| Compound | System | Method | Remark | Hf 4f7/2 binding energy (referenced to the vacuum level of the adsorbate-free surface, calibrated to one measured line) [eV] |
|---|---|---|---|---|
| clean monoclinic HfO₂(001) surface | surface Hf atom (bonded to 6 O, and to O of the adsorbate; 1.2 Å below the adsorbate-free surface's top heavy atom) beside intact adsorbed acetic acid, coverage 0.95 per nm² | r²SCAN ΔSCF on r²SCAN+rVV10 geometries | its lab check passed, but had no case like this; the surface is metastable, as it has a lower form; its calibration, in a metal, may not carry over; at best metastable, as a reacted form is lower; a bond of the surface opens; less sure for a transition metal in a compound | 22.23 |
| SiO₂ (amorphous, Si-CH₃ coverage 4.1 nm⁻²) | Hf atom (bonded to 4 Cl, and to 2 O of the surface) of intact adsorbed HfCl4, coverage 0.69 per nm² | HSE06 ΔSCF on r²SCAN+rVV10 geometries | its lab check passed, but had no case like this; one small patch, and a learned potential made the glass; its calibration, in a metal, may not carry over; at best metastable, as a reacted form is lower; less sure for a transition metal in a compound | 22.22 |